## La3CoAl3Sn2(10-10) in No. 189, thickness t = 6.4 Å
GGA-PBEsol results
work function: 3.5 eV